Computed values

When a Re-on-Hf substitution (Re_{Hf}) in monoclinic HfO2 (P21/c) (overall spin moment 1 μB when the defect charge is -2, 0 μB when it is -3, metastable arrangement when it is -2) is calculated with HISS (remark: one charge is never the lowest (negative U); such values missed their lab check), the vertical excitation energy from the defect level to the CBM, initial charge state -3 is 1.89 eV.